TASK gives interstitial H near the interface of orthorhombic HfO2(100) on amorphous SiO2 (0.9 Å into the amorphous SiO2 from interface 1, bonded to 1 O at charge +1, bonded to 1 Si at charge -1) (remark: one site in one model; a metastable level in HSE06; the H stays a proton, with its electrons on the stack's own atoms; the same calculation in HSE06 missed its lab check) a transition level above valence band of orthorhombic HfO2 (+1/0) of 5.42 eV and a transition level above valence band of orthorhombic HfO2 (0/-1) of 1.26 eV.